Calculated properties

triclinic ScLu2YO6 [P1] by SevenNet-0 (machine-learned potential) → bulk modulus 150 GPa
cubic InIrZrMg [F-43m] by r²SCANh → volume 17.8 Å3/atom